Relaxed structures from a DFT study of these cases:
- bulk wurtzite Al0.67Sc0.33N; ordered alloy with zigzag chains of the rarer cation, stress-free
- bulk fcc Pt; stress-free
- bulk NiAs-type WN; stress-free
- a shorted capacitor of wurtzite Al0.67Sc0.33N (0001) on Pt(111) and under W-ended WN(0001); 8 cation planes thick, ordered alloy with zigzag chains of the rarer cation, fcc Pt and NiAs-type WN strained to fit the film, abrupt single-domain model

They can include metastable forms, forms that only their symmetry keeps from distorting, and reference structures, such as a clean host or a free molecule. Many lattices were held, and may come from another functional. Learned potentials proposed many of the starting structures, and made any amorphous part.

A periodic stack of film and electrode (16 Al, 40 N, 20 Pt, 8 Sc and 20 W atoms), relaxed in r2SCAN+rVV10 with its third lattice vector free:
104
Lattice="5.6364 0 0 -2.8182 4.9051 0 -0.7484 -0.0441 45.2499" pbc="T T T"
N 2.902 1.787 1.874
N 0.083 3.13 1.876
N 5.49 0.006 1.988
Sc 1.928 0.007 2.351
Al -0.949 1.673 2.439
Al 1.87 3.244 2.438
N -1.024 1.777 4.326
N 1.794 3.138 4.326
N 2.015 0.005 4.53
Sc -0.07 0.005 4.846
Al 2.831 1.688 4.911
Al 0.013 3.226 4.91
N 2.91 1.788 6.797
N 0.092 3.124 6.797
N 5.493 0.004 7.016
Sc 1.953 0.003 7.291
Al -0.952 1.689 7.397
Al 1.866 3.223 7.397
N -1.029 1.789 9.279
N 1.789 3.121 9.278
N 2.028 0.002 9.472
Sc -0.064 0.002 9.76
Al 2.832 1.683 9.872
Al 0.014 3.227 9.872
N 2.909 1.783 11.754
N 0.091 3.125 11.754
N -0.143 0.001 11.945
Sc 1.946 0.001 12.246
Al -0.949 1.683 12.342
Al 1.869 3.225 12.343
N -1.023 1.785 14.223
N 1.796 3.12 14.226
N 2.03 0 14.434
Sc -0.068 0 14.719
Al 2.841 1.683 14.823
Al 0.021 3.221 14.823
N 2.924 1.801 16.71
N 0.103 3.103 16.709
N -0.199 0.002 16.882
Sc 1.921 0.002 17.253
Al -0.938 1.678 17.321
Al 1.877 3.228 17.318
W 3.418 2.401 19.85
W 2.132 4.868 19.779
W 0.673 2.474 19.873
W 2.088 -0.019 20.024
N -0.748 1.593 21.183
N 2.06 1.645 21.336
N -2.196 4.037 21.277
N 0.734 4.06 21.282
W 4.88 0.06 22.729
W 0.603 2.43 22.741
W 3.559 2.404 22.736
W -0.765 4.84 22.753
N 2.071 3.245 24.058
N 0.654 0.8 24.191
N 3.468 0.797 24.18
N -0.75 3.249 24.265
W 2.079 0.055 25.635
W 0.754 2.437 25.622
W 3.38 2.445 25.614
W 2.056 4.781 25.61
N -0.75 1.614 26.961
N -2.158 4.061 27.066
N 0.661 4.069 27.084
N 2.069 1.621 27.157
W 4.904 0.051 28.501
W 0.593 2.442 28.512
W 3.538 2.421 28.506
W -0.77 4.831 28.505
N 0.659 0.808 30.021
N 3.468 0.797 30.01
N 2.064 3.256 29.96
N -0.755 3.25 30.051
W 2.07 -0.011 31.392
W 4.885 -0.022 31.387
W 0.668 2.439 31.395
W 3.469 2.436 31.387
Pt 0.649 0.8 33.514
Pt 3.477 0.803 33.513
Pt -0.755 3.253 33.51
Pt 2.065 3.256 33.518
Pt 2.065 -0.018 35.827
Pt 4.887 -0.016 35.835
Pt 0.662 2.436 35.831
Pt 3.482 2.433 35.827
Pt -0.754 1.618 38.087
Pt 2.067 1.609 38.075
Pt -2.159 4.067 38.082
Pt 0.652 4.059 38.074
Pt 0.674 0.849 40.321
Pt 3.416 0.773 40.294
Pt 2.114 3.199 40.3
Pt -0.748 3.257 40.366
Pt 4.864 -0.036 42.333
Pt 3.548 2.283 42.645
Pt 0.73 2.544 42.65
Pt -0.94 4.849 42.736
N 3.825 1.811 44.667
N 1.006 3.019 44.668
N 1.357 -0.038 44.863
Sc 4.842 -0.038 44.989
Al 2.081 1.631 45.239
Al -0.738 3.197 45.243

A periodic stack of film and electrode (16 Al, 40 N, 20 Pt, 8 Sc and 20 W atoms), relaxed in r2SCAN+rVV10 with its third lattice vector free:
104
Lattice="5.6364 0 0 -2.8182 4.9051 0 -0.0901 2.6129 45.1386" pbc="T T T"
N 2.928 1.832 1.732
N 0.112 3.041 1.742
N 2.637 4.888 2.084
Sc -0.87 4.89 2.263
Al 4.67 1.676 2.45
Al 1.854 3.194 2.449
N 4.585 1.782 4.3
N 1.769 3.08 4.3
N -0.781 4.884 4.405
Sc 2.758 4.884 4.784
Al 2.814 1.646 4.924
Al -0.004 3.215 4.922
N 2.883 1.745 6.79
N 0.065 3.11 6.788
N 2.664 4.881 6.926
Al 4.671 1.649 7.399
Al 1.853 3.207 7.398
Sc -0.901 4.88 7.364
N 4.598 1.751 9.273
N 1.78 3.105 9.272
N -0.815 4.881 9.487
Al 2.82 1.664 9.908
Al 0.003 3.192 9.909
Sc 2.73 4.88 9.864
N 2.902 1.766 11.778
N 0.084 3.091 11.779
N 2.657 4.881 11.982
Sc -0.877 4.881 12.323
Al 4.673 1.662 12.423
Al 1.855 3.195 12.424
N 4.598 1.761 14.293
N 1.782 3.096 14.297
N -0.795 4.88 14.434
Sc 2.758 4.884 14.83
Al 2.819 1.644 14.921
Al -0.001 3.21 14.919
N 2.881 1.739 16.799
N 0.065 3.114 16.796
N 2.648 4.886 16.948
Al 4.667 1.653 17.444
Al 1.856 3.21 17.421
Sc -0.902 4.874 17.478
Pt 1.606 2.592 19.84
Pt 4.415 2.567 19.813
Pt 3.007 5.042 19.844
Pt 0.207 5.035 19.915
Pt 0.177 1.753 22.142
Pt -1.232 4.213 22.144
Pt 3.005 1.768 22.161
Pt 1.605 4.202 22.169
Pt 0.172 3.388 24.377
Pt 3.006 3.394 24.401
Pt 1.587 5.838 24.406
Pt -1.23 5.852 24.401
Pt 1.587 2.576 26.632
Pt 4.408 2.573 26.632
Pt 0.177 5.023 26.634
Pt 2.999 5.026 26.635
Pt 0.207 1.758 28.943
Pt 3.027 1.761 28.947
Pt -1.199 4.212 28.949
Pt 1.618 4.204 28.945
W 1.615 2.573 31.073
W 4.439 2.571 31.072
W 0.216 5.034 31.072
W 3.025 5.034 31.071
N -1.188 4.216 32.41
N 1.63 4.212 32.454
N -2.611 6.663 32.492
N 0.217 6.665 32.453
W 1.638 2.588 33.95
W 4.4 2.662 33.955
W 0.189 5.01 33.956
W 3.08 4.981 33.953
N 1.634 5.862 35.279
N 0.193 3.401 35.393
N -1.188 5.844 35.403
N 3.011 3.4 35.474
W 4.462 2.488 36.833
W 1.532 2.55 36.837
W 0.307 5.065 36.831
W 2.982 5.115 36.837
N -1.198 4.211 38.149
N 1.633 4.216 38.304
N 0.196 6.652 38.294
N 3.001 6.666 38.376
W 1.647 2.602 39.718
W 4.376 2.668 39.705
W 0.138 4.971 39.707
W 3.099 4.988 39.713
N 1.592 5.843 41.082
N 0.198 3.355 41.21
N 3.012 3.429 41.238
N -1.19 5.865 41.226
W 4.434 2.527 42.564
W 1.651 2.591 42.643
W 0.186 4.989 42.59
W 2.986 5.123 42.578
N 1.575 5.778 44.196
N 4.418 4.324 44.254
N -0.988 7.498 44.916
Al 2.651 4.231 45.031
Al -0.199 5.844 45.048
Sc 2.607 7.501 45.082
